We ran BLYP on Cd6SSe5 in R3 (remark: doubtful: it includes the strain energy of another functional's geometry) and found that its formation energy per atom is -0.65 eV/atom.

We ran DFT-r2SCAN on BaPtGe in P213 (remark: doubtful: it includes the strain energy of another functional's geometry) and found that its formation energy per atom is -1.00 eV/atom.

Experimentally, Y2O3 (Ia-3) has a formation enthalpy of -3.9 eV/atom (298 K). We ran DFT-PBE on hexagonal yttria in P-3m1 and found that its formation energy per atom is -3.51 eV/atom.

We ran PET-MAD-S 1.6 (machine-learned potential) on LaNbSi2 (lanthanum niobium silicide) in Pmn2_1 and found that its formation energy per atom is -0.62 eV/atom.

We ran revPBE on the Zr-Pt-Ag compound Zr2PtAg in P4/mmm (remark: doubtful: it includes the strain energy of another functional's geometry) and found that its formation energy per atom is -0.45 eV/atom.

When Ge2Se3Sn4Te3 in P2/m is calculated with SCAN (remark: doubtful: it includes the strain energy of another functional's geometry), the formation energy per atom is -0.18 eV/atom.

Measurements on ZnCr2O4 (Fd-3m) find a formation enthalpy of -1548.1 kJ/mol (298 K). When zinc chromite (ZnCr2O4) in I4_1/amd is calculated with DFT-r2SCAN (remark: doubtful: it includes the strain energy of another functional's geometry), the formation energy per atom is -2.28 eV/atom.

When InGa2Sb3 (indium gallium antimonide) in Cmc2_1 is calculated with DFT-PBEsol, the formation energy per atom is -0.09 eV/atom.